HSE06 gives an In dangling bond (backed by two P and one O) near the interface of Al2O3 on In-terminated InP(001) (0.4 Å into the InP from interface 1, the upper cation-terminated (001) face of InP against Al2O3) (remark: one site in one model; one charge is only metastable; this method failed its lab check on Si and SiC) a vertical level above valence band of InP (charge 0 to -1) of 1.87 eV, a relaxation energy after the vertical transition (charge 0 to -1) of 0.43 eV, a vertical level above valence band of InP (charge -1 to 0) of 0.85 eV, a relaxation energy after the vertical transition (charge -1 to 0) of 0.59 eV and a mass-weighted displacement ΔQ between the charge states (0/-1) of 5.5 amu^½ Å.